Computed values

trigonal Ni2Cu5Sn6Sb2 (P-3m1, No. 164) by r2SCAN -> bulk modulus 91 GPa
orthorhombic CuMgO2 (Cmme, No. 67) by r2SCAN+U -> bulk modulus 165 GPa
hexagonal YScO3 (yttrium scandate) (P63cm, No. 185) by r2SCAN -> bulk modulus 162 GPa
monoclinic CrSnF7 (P21/c, No. 14) by r2SCAN -> bulk modulus 31 GPa
cubic LiIrAl2 (Fm-3m, No. 225) by r2SCAN -> bulk modulus 148 GPa
tetragonal Ti3GeO8 (P-4m2, No. 115) by r2SCAN -> bulk modulus 201 GPa
trigonal CsSc2S3 (P-3m1, No. 164) by PBEsol -> bulk modulus 64 GPa
tetragonal BaRu2Sb2 (I4/mmm, No. 139) by r2SCAN -> bulk modulus 63 GPa